Compound	Symmetry	System	Functional	Result	measured
triclinic V₂Ba₂O₇	No. 2	-	r²SCAN	net magnetization 0.0 Bohr magnetons per atom	-
cubic Ni₂Ta₄C	No. 227	-	r²SCAN	bulk modulus K 244 GPa	-
monoclinic GeSiS₃	No. 14	-	HSE	net magnetization 0.0 Bohr magnetons per atom	-
rhombohedral Al₂BaSb₂O₇	No. 155	-	r²SCAN	ρ_calc 4.39 g/cm^3; E_hull (compound itself excluded from the hull) 2 meV/atom; cohesive energy 5.40 eV/atom	-
trigonal Sn₂ZrO₆	No. 162	-	HSE	calculated minimum direct band gap 5.02 eV	-
tetragonal BiZr₈	No. 139	(301) surface plane	r²SCAN	γ_surf 1.5 J/m²	-
rhombohedral Ba₃GaB₃O₉	No. 148	-	r²SCAN	net magnetization 0.0 Bohr magnetons per atom	-
Y2Cu7Al3	P2/m	-	r²SCAN	V/N 15 Å³/atom	-
tetragonal Cu₄Hf₃	No. 139	-	r²SCAN	ρ_calc 11.77 g/cm^3; E_hull (compound itself excluded from the hull) 38 meV/atom; cohesive energy 5.10 eV/atom; electronic density of states at the Fermi level N(E_F) 0.37 per eV per atom	-
rhombohedral Sb₂Se₃	-	-	r2SCAN+rVV10	ρ_calc 5.87 g/cm^3; cohesive energy 3.01 eV/atom	Sb2Se3 (Pnma): cohesive energy 2.82 eV per atom (heats of formation); Sb2Se3 (orthorhombic, Pnma): density 5.8 g/cm³
Nd2NiMnO6	P21/c	-	r2SCAN+U	ρ_calc 7.23 g/cm^3; E_hull (compound itself excluded from the hull) -49 meV/atom	-
monoclinic AsTeBr	No. 12	-	diffusion Monte Carlo on cohesion (with LDA's fixed nodes, against r2SCAN+rVV10)	diffusion Monte Carlo correction to the cohesive energy -0.16 eV/atom	-
La2Co2Ag	Cmmm	-	r²SCAN	maximum local magnetic moment 1.54 μB; saturation magnetization 0.00 T; modulus of the electron spin polarization P(E_F) 0.00 %; FM stabilisation energy against the most favourable competing order -29 meV per magnetic atom	-
rhombohedral GaAuO₂	No. 166	-	the relaxation of a second structure type (r2SCAN)	DFT band gap change on transformation to the chalcopyrite structure -0.24 eV; volume change on transformation to the chalcopyrite structure 14.4 %	-
tetragonal ZnNi₄	No. 87	-	r²SCAN	formation energy per atom -0.1 eV/atom	-
BaCaBiF7	P21/c	-	r2SCAN+rVV10	net magnetization 0.0 Bohr magnetons per atom	-
Pt2SnSb3	Pm	(10-1) surface	r²SCAN	γ_surf 1.0 J/m²	-
monoclinic Nb₂TiC₃	No. 15	-	r²SCAN	bulk modulus K 297 GPa	-
TiCoNi2	Amm2	-	r²SCAN	bulk modulus K 203 GPa	-
epsilon1-Cu3Ge	Pmmn	-	the RPA on formation and cohesion (on r2SCAN's orbitals)	RPA formation energy -0.02 eV/atom; cohesive energy E_coh from ACFDT-RPA 3.43 eV/atom	-
CCTO (Ti₄Cu₃CaO₁₂)	-	-	HSE	calculated E_g 3.3 eV	band gap 1.27 eV (indirect)
Ga2GeTe	I-42d	-	GW (G₀W₀@r2SCAN)	calculated E_g 1.2 eV	-
triclinic AgSb₂F₁₂	No. 2	(016) surface plane	r2SCAN+rVV10	γ_surf 0.2 J/m²	-
monoclinic MnTlF₄	No. 15	-	r2SCAN+U	formation energy per atom -2.6 eV/atom	-